First-principles data

Formula & System & Theory & ¹³C hyperfine tensor eigenvalue with the smallest absolute value [MHz] & ¹³C hyperfine principal value A$_{2}$ (intermediate in magnitude) [MHz] & Largest-magnitude principal value of the ¹³C hyperfine tensor [MHz] & Core polarisation term of the ¹³C isotropic HFCC [MHz] \\
\hline
diamond (C) & substitutional W (W$_\text{C}$), charge 0, spin 1, about Td symmetry, nucleus: C with 4 C at 1.50 to 1.56 Å, 2.59 Å from the atom with the most spin, mean of 12 alike & HSE06 & 22.7 & 22.9 & 27.8 & -0.84 \\